Computed values

With DFT (PBEsol), we obtain for a Co atom occupying a Si lattice site (next to 4 Si) in GeSi2 [No. 53] (1/16 substitution) (remark: doubtful) a net spin moment of the cell of 0.105 μB and a largest spin moment on one atom of 0.055 μB. Calculations on W substituting for Co in delafossite PdCoO2 [R-3m] (14.3% W) with DFT (LDA) yield a density of states within about 0.4 eV of the Fermi level of 0.522 states/eV per atom. Calculations on a neutral Pd-on-Se antisite defect in a sheet of O3PdSe (40-atom simulation cell) with HISS yield an ionization energy of 6.9 eV. Calculations on Li substituting for Hg (site 2 of 3) in Hg3Zn2Se5 [Cm] (1 in 9) with DFT (r2SCAN) yield a lattice constant a of 13.92 Å, a lattice constant b of 4.148 Å, a lattice constant c of 10.29 Å, a mean distance from the doped site to its 4 nearest neighbours of 2.513 Å and a change in volume per atom of -1.984 %. With DFT (r2SCAN), we obtain for the (100) surface of Ba2CaSr6 [No. 12] (18.7 Å thick layer) a work function of 2.5 eV. With SOGGA11, we obtain for a neutral vacant Na site (site 1 of 2) in CrNa2ScSe4 [No. 10] (32-atom supercell, referenced to the pure elements) (remark: doubtful: it includes the strain energy of another functional's geometry) a formation energy of 2.0 eV. With DFT (PBEsol), we obtain for a neutral B interstitial in Ba2InO6Pt [No. 225] (30-atom supercell, referenced to the pure elements) a formation energy of -0.9 eV. With DFT (r2SCAN), we obtain for a neutral vacant Ti site (next to 1 Al, 1 Nb, 8 Ru and 4 Ti) in AlNb2Ru6Ti3 [No. 25] (24-atom supercell, referenced to the pure elements) a formation energy of 3.6 eV.